DFT results

Formula	Symmetry	Case	experimental value	Theory	Remark	Result
HfS4Sn	#164	neutral Sn on the Hf site (Sn(Hf)), 24-atom cell, from the pure elements	-	GGA-PBE	doubtful: it includes the strain energy of another functional's geometry	E_f 4.2 eV
body-centered cubic niobium metal(1 1 1) surface	-	7.6 Å film	work function 4.37 eV (single crystal, (111) face, recommended from several methods)	GGA-PBEsol	-	electron work function 3.8 eV